Computed values

Formula; System; Method; Remark; Result
amorphous SiO2 with 4.1 OH/nm²; "reaction O-H* + InMe3 → O-InMe2* + CH4 (InMe3 = trimethylindium) at a full inhibitor layer of (dimethylamino)trimethylsilane (bound by SiMe3(NMe2) + H* → SiC3H9* + C2H7N; 2.8 per nm²), less one molecule per cell,, 1.45 nm² of surface per supercell"; r²SCAN+rVV10; "one patch of a glass that a learned potential made; the slab has a lower form"; "Bader charge of the reacting H atom at the transition state 0.53 e; Bader charge of the reacting In atom at the transition state 1.39 e; Bader charge of the reacting C atom at the transition state -0.46 e"
amorphous Si3N4 with 4.3×10¹⁴ cm⁻² NH2 and 4.3×10¹⁴ cm⁻² NH; "reaction N-H* + Ru(EtCp)(NC4H4) → N-Ru(EtCp)* + pyrrole (Ru(EtCp)(NC4H4) = (ethylcyclopentadienyl)(pyrrolyl)ruthenium) at a full inhibitor layer of acetic acid (bound by AcOH + NH2* → C2H3O2* + NH3; 4.3 per nm²), 1.16 nm² of surface per supercell"; r²SCAN+rVV10; "one patch of a glass that a learned potential made; the slab has a lower form"; "Bader charge of the reacting H atom at the transition state 0.53 e; Bader charge of the reacting Ru atom at the transition state 0.73 e"